HfVO₄(010) (space group P2/c), film 5.1 angstroms in thickness
functional: PBEsol
E_surf: 0.75 J/m²

KBaBi, (112̄0)-oriented film, ~12 Å thick
functional: HSE06
theoretical lowest direct band-gap energy E_dir: 0.228 eV

AgAlO₂, (100)-oriented film, thickness of about 11 Å, with substitution of the outermost Ag by Cu
functional: HSE12+SOC
electron affinity (EA): 3.84 eV

BeZn4Se3Te2 (space group Imm2), Li substituting for Zn (site 2 of 4), 1 in 12
functional: PBEsol
substitution energy E_sub: -0.30 eV